First-principles data

Calculations on MnHfBr$_{6}$ in R$\bar{3}$ with PBEsol yield a second-order elastic constant C$_{33}$ of 57.12 GPa, a second-order elastic constant C$_{44}$ of 20.72 GPa, a Hill-averaged Poisson ratio of 0.198, a longitudinal wave speed c$_{L}$ in a polycrystal of 2.951 km s⁻¹, a transverse elastic wave velocity in the polycrystal of 1.810 km s⁻¹ and a Debye temperature derived from elastic moduli of 196.9 K.
Calculations on LaAg2InO4 in P-3m1 with PBEsol yield a second-order elastic constant C$_{33}$ of 234.8 GPa, a second-order elastic constant C$_{44}$ of 8.32 GPa and a Hill-averaged Poisson ratio of 0.406.
Calculations on NbV2B6 in P6/mmm with PBEsol yield a second-order elastic constant C$_{33}$ of 489.1 GPa, a second-order elastic constant C$_{44}$ of 232.8 GPa, a Hill-averaged Poisson ratio of 0.184, a longitudinal wave speed c$_{L}$ in a polycrystal of 10.27 km s⁻¹, a transverse elastic wave velocity in the polycrystal of 6.389 km s⁻¹ and a Debye temperature derived from elastic moduli of 1040 K.
With BEEF-vdW, we obtain for CsLaSe$_{2}$O$_{8}$ in P$\bar{3}$m1 a second-order elastic constant C$_{33}$ of 19.64 GPa, a second-order elastic constant C$_{44}$ of 9.93 GPa, a Hill-averaged Poisson ratio of 0.317, a longitudinal wave speed c$_{L}$ in a polycrystal of 3.006 km s⁻¹, a transverse elastic wave velocity in the polycrystal of 1.555 km s⁻¹ and a Debye temperature derived from elastic moduli of 182.2 K.
Calculations on HfCuIn in P63mc with PBEsol yield a second-order elastic constant C$_{33}$ of 160.4 GPa, a second-order elastic constant C$_{44}$ of 82.04 GPa, a Hill-averaged Poisson ratio of 0.263, a longitudinal wave speed c$_{L}$ in a polycrystal of 4.346 km s⁻¹, a transverse elastic wave velocity in the polycrystal of 2.465 km s⁻¹ and a Debye temperature derived from elastic moduli of 310.7 K.
Calculations on La2AgIn3 in P3m1 with HISS yield a second-order elastic constant C$_{33}$ of 83.27 GPa, a second-order elastic constant C$_{44}$ of 50.20 GPa, a Hill-averaged Poisson ratio of 0.221, a longitudinal wave speed c$_{L}$ in a polycrystal of 3.960 km s⁻¹, a transverse elastic wave velocity in the polycrystal of 2.369 km s⁻¹ and a Debye temperature derived from elastic moduli of 257.6 K.
Calculations on MgPd$_{3}$Au$_{2}$ in P$\bar{3}$m1 with PBEsol yield a second-order elastic constant C$_{33}$ of 313.7 GPa, a second-order elastic constant C$_{44}$ of 32.18 GPa, a Hill-averaged Poisson ratio of 0.399, a longitudinal wave speed c$_{L}$ in a polycrystal of 3.976 km s⁻¹, a transverse elastic wave velocity in the polycrystal of 1.629 km s⁻¹ and a Debye temperature derived from elastic moduli of 219.4 K.
Calculations on Ir$_{2}$PtNiAl$_{2}$ in P4mm with BEEF-vdW yield a second-order elastic constant C$_{33}$ of 270.8 GPa, a second-order elastic constant C$_{44}$ of 121.5 GPa, a Hill-averaged Poisson ratio of 0.311, a longitudinal wave speed c$_{L}$ in a polycrystal of 4.870 km s⁻¹, a transverse elastic wave velocity in the polycrystal of 2.548 km s⁻¹ and a Debye temperature derived from elastic moduli of 354.2 K.
With PBEsol, we obtain for ZrTa$_{2}$Ti$_{3}$ in P4/mmm a second-order elastic constant C$_{33}$ of 163.7 GPa, a second-order elastic constant C$_{44}$ of 31.40 GPa, a direction-averaged ω$_{p}$ of 4.496 eV, an ω$_{p}$ (basal plane) of 4.737 eV, a c-axis Drude plasma frequency of 3.969 eV and a ρ$_{0λ}$ averaged over transport directions of 7.538 10⁻¹⁶ Ω m².
With PBEsol, we obtain for Cs4ZnP2 in R-3m a second-order elastic constant C$_{33}$ of 33.89 GPa, a second-order elastic constant C$_{44}$ of 4.49 GPa, a maximum phonon frequency at Γ (simulation cell) of 409.0 cm^-1, a Hill-averaged Poisson ratio of 0.299, a longitudinal wave speed c$_{L}$ in a polycrystal of 2.487 km s⁻¹ and a transverse elastic wave velocity in the polycrystal of 1.332 km s⁻¹.
Calculations on Cs$_{2}$GeClBr$_{5}$ in I4mm with PBEsol yield a second-order elastic constant C$_{33}$ of 17.27 GPa, a second-order elastic constant C$_{44}$ of 7.68 GPa, a Hill-averaged Poisson ratio of 0.264, a longitudinal wave speed c$_{L}$ in a polycrystal of 2.103 km s⁻¹, a transverse elastic wave velocity in the polycrystal of 1.190 km s⁻¹ and a Debye temperature derived from elastic moduli of 122.8 K.
Calculations on CdIr$_{2}$Sn$_{2}$ in P$\bar{3}$m1 with PBEsol yield a second-order elastic constant C$_{33}$ of 251.9 GPa, a second-order elastic constant C$_{44}$ of 56.79 GPa, a Hill-averaged Poisson ratio of 0.346, a longitudinal wave speed c$_{L}$ in a polycrystal of 4.128 km s⁻¹, a transverse elastic wave velocity in the polycrystal of 2.001 km s⁻¹ and a Debye temperature derived from elastic moduli of 250.2 K.
Calculations on LaNiBi in P63/mmc with PBEsol yield a second-order elastic constant C$_{33}$ of 88.30 GPa, a second-order elastic constant C$_{44}$ of 41.14 GPa, a Hill-averaged Poisson ratio of 0.363, a longitudinal wave speed c$_{L}$ in a polycrystal of 3.474 km s⁻¹, a transverse elastic wave velocity in the polycrystal of 1.610 km s⁻¹ and a Debye temperature derived from elastic moduli of 186.9 K.
With PBEsol, we obtain for ZrHfNbN$_{3}$ in P3m1 a second-order elastic constant C$_{33}$ of 451.7 GPa, a second-order elastic constant C$_{44}$ of 220.9 GPa, a Hill-averaged Poisson ratio of 0.259, a longitudinal wave speed c$_{L}$ in a polycrystal of 7.183 km s⁻¹, a transverse elastic wave velocity in the polycrystal of 4.096 km s⁻¹ and a Debye temperature derived from elastic moduli of 605.3 K.
With PBEsol, we obtain for Cs$_{2}$ZnF$_{4}$ in I4/mmm a second-order elastic constant C$_{33}$ of 48.35 GPa, a second-order elastic constant C$_{44}$ of 8.92 GPa, a Hill-averaged Poisson ratio of 0.310, a longitudinal wave speed c$_{L}$ in a polycrystal of 3.183 km s⁻¹, a transverse elastic wave velocity in the polycrystal of 1.669 km s⁻¹ and a Debye temperature derived from elastic moduli of 209.7 K.
Calculations on Ba$_{4}$CaO$_{5}$ in I4/m with PBEsol yield a second-order elastic constant C$_{33}$ of 132.3 GPa, a second-order elastic constant C$_{44}$ of 36.16 GPa, a maximum phonon frequency at Γ (simulation cell) of 326.1 cm^-1, a Hill-averaged Poisson ratio of 0.283, a longitudinal wave speed c$_{L}$ in a polycrystal of 4.742 km s⁻¹ and a transverse elastic wave velocity in the polycrystal of 2.606 km s⁻¹.
Calculations on Mg$_{2}$ZrRh$_{4}$Ge in P4/mmm with HSE06 yield a second-order elastic constant C$_{33}$ of 248.9 GPa, a second-order elastic constant C$_{44}$ of 76.65 GPa, a Hill-averaged Poisson ratio of 0.307, a longitudinal wave speed c$_{L}$ in a polycrystal of 5.649 km s⁻¹, a transverse elastic wave velocity in the polycrystal of 2.983 km s⁻¹ and a Debye temperature derived from elastic moduli of 404.3 K.
Calculations on RuPb$_{2}$ in I4/mcm with PBEsol yield a second-order elastic constant C$_{33}$ of 156.7 GPa, a second-order elastic constant C$_{44}$ of 43.80 GPa, a maximum phonon frequency at Γ (simulation cell) of 180.6 cm^-1, a Hill-averaged Poisson ratio of 0.309, a longitudinal wave speed c$_{L}$ in a polycrystal of 3.556 km s⁻¹ and a transverse elastic wave velocity in the polycrystal of 1.869 km s⁻¹.
With PBEsol, we obtain for Cu$_{3}$In$_{3}$SeS$_{5}$ in P31m a second-order elastic constant C$_{33}$ of 132.8 GPa, a second-order elastic constant C$_{44}$ of 14.23 GPa, a Hill-averaged Poisson ratio of 0.368, a longitudinal wave speed c$_{L}$ in a polycrystal of 4.397 km s⁻¹, a transverse elastic wave velocity in the polycrystal of 2.012 km s⁻¹ and a Debye temperature derived from elastic moduli of 243.5 K.
Calculations on Ta$_{2}$RhAl$_{3}$ in P6$_{3}$/mmc with PBEsol yield a second-order elastic constant C$_{33}$ of 335.5 GPa, a second-order elastic constant C$_{44}$ of 115.5 GPa, a Hill-averaged Poisson ratio of 0.256, a longitudinal wave speed c$_{L}$ in a polycrystal of 5.774 km s⁻¹, a transverse elastic wave velocity in the polycrystal of 3.309 km s⁻¹ and a Debye temperature derived from elastic moduli of 443.2 K.
With PBEsol, we obtain for YAu$_{5}$ in P4/mmm a second-order elastic constant C$_{33}$ of 190.3 GPa, a second-order elastic constant C$_{44}$ of 32.44 GPa, a direction-averaged ω$_{p}$ of 5.616 eV, an ω$_{p}$ (basal plane) of 5.730 eV, a c-axis Drude plasma frequency of 5.382 eV and a ρ$_{0λ}$ averaged over transport directions of 13.29 10⁻¹⁶ Ω m².
With HSE06, we obtain for Hf$_{2}$Mn$_{3}$Ga in R$\bar{3}$m a second-order elastic constant C$_{33}$ of 251.0 GPa, a second-order elastic constant C$_{44}$ of 75.13 GPa, a Hill-averaged Poisson ratio of 0.314, a longitudinal wave speed c$_{L}$ in a polycrystal of 4.974 km s⁻¹, a transverse elastic wave velocity in the polycrystal of 2.592 km s⁻¹ and a Debye temperature derived from elastic moduli of 354.5 K.
With LDA, we obtain for CoPb$_{2}$ in I4/mcm a second-order elastic constant C$_{33}$ of 162.7 GPa, a second-order elastic constant C$_{44}$ of 27.21 GPa, a maximum phonon frequency at Γ (simulation cell) of 164.4 cm^-1, a Hill-averaged Poisson ratio of 0.316, a longitudinal wave speed c$_{L}$ in a polycrystal of 3.328 km s⁻¹ and a transverse elastic wave velocity in the polycrystal of 1.725 km s⁻¹.
Calculations on Be5Ti in P6/mmm with optPBE-vdW yield a second-order elastic constant C$_{33}$ of 288.3 GPa, a second-order elastic constant C$_{44}$ of 158.1 GPa, a direction-averaged ω$_{p}$ of 3.174 eV, an ω$_{p}$ (basal plane) of 3.237 eV, a c-axis Drude plasma frequency of 3.046 eV and a ρ$_{0λ}$ averaged over transport directions of 17.56 10⁻¹⁶ Ω m².
With PBEsol, we obtain for BaRu$_{2}$GeAs in I4mm a second-order elastic constant C$_{33}$ of 76.17 GPa, a second-order elastic constant C$_{44}$ of 54.82 GPa, a direction-averaged ω$_{p}$ of 3.503 eV, an ω$_{p}$ (basal plane) of 3.000 eV, a c-axis Drude plasma frequency of 4.337 eV and a ρ$_{0λ}$ averaged over transport directions of 19.91 10⁻¹⁶ Ω m².
With PBEsol, we obtain for ZrNiSi in P63mc a second-order elastic constant C$_{33}$ of 237.6 GPa, a second-order elastic constant C$_{44}$ of 119.3 GPa, a direction-averaged ω$_{p}$ of 1.953 eV, an ω$_{p}$ (basal plane) of 2.145 eV, a c-axis Drude plasma frequency of 1.494 eV and a ρ$_{0λ}$ averaged over transport directions of 41.72 10⁻¹⁶ Ω m².
Calculations on ScAgS$_{2}$ in P$\bar{4}$2$_{1}$m with HSE12s yield a second-order elastic constant C$_{33}$ of 120.0 GPa, a second-order elastic constant C$_{44}$ of 38.68 GPa, a maximum phonon frequency at Γ (simulation cell) of 317.1 cm^-1, a Hill-averaged Poisson ratio of 0.295, a longitudinal wave speed c$_{L}$ in a polycrystal of 5.112 km s⁻¹ and a transverse elastic wave velocity in the polycrystal of 2.754 km s⁻¹.
Calculations on SrZnPdGe2 in I-4m2 with PBEsol yield a second-order elastic constant C$_{33}$ of 135.5 GPa, a second-order elastic constant C$_{44}$ of 37.27 GPa, a direction-averaged ω$_{p}$ of 5.175 eV, an ω$_{p}$ (basal plane) of 4.841 eV, a c-axis Drude plasma frequency of 5.785 eV and a ρ$_{0λ}$ averaged over transport directions of 14.62 10⁻¹⁶ Ω m².
Calculations on Hf$_{2}$ZrS$_{4}$Te$_{2}$ in P3m1 with HSE06+D3(BJ) yield a second-order elastic constant C$_{33}$ of 57.21 GPa, a second-order elastic constant C$_{44}$ of 16.95 GPa and a Hill-averaged Poisson ratio of 0.211.
With PBEsol, we obtain for Mo$_{4}$GaGe in P4/mmm a second-order elastic constant C$_{33}$ of 338.0 GPa, a second-order elastic constant C$_{44}$ of 63.06 GPa, a direction-averaged ω$_{p}$ of 4.865 eV, an ω$_{p}$ (basal plane) of 4.796 eV, a c-axis Drude plasma frequency of 5.000 eV and a ρ$_{0λ}$ averaged over transport directions of 10.15 10⁻¹⁶ Ω m².
With PBEsol, we obtain for V$_{2}$PdN in P6$_{3}$/mmc a second-order elastic constant C$_{33}$ of 421.5 GPa, a second-order elastic constant C$_{44}$ of 86.92 GPa, a Hill-averaged Poisson ratio of 0.300, a longitudinal wave speed c$_{L}$ in a polycrystal of 6.882 km s⁻¹, a transverse elastic wave velocity in the polycrystal of 3.675 km s⁻¹ and a Debye temperature derived from elastic moduli of 544.2 K.
With PBEsol, we obtain for Ti2GeN in P63/mmc a second-order elastic constant C$_{33}$ of 318.1 GPa, a second-order elastic constant C$_{44}$ of 134.4 GPa, a Hill-averaged Poisson ratio of 0.272, a longitudinal wave speed c$_{L}$ in a polycrystal of 7.162 km s⁻¹, a transverse elastic wave velocity in the polycrystal of 4.005 km s⁻¹ and a Debye temperature derived from elastic moduli of 572.1 K.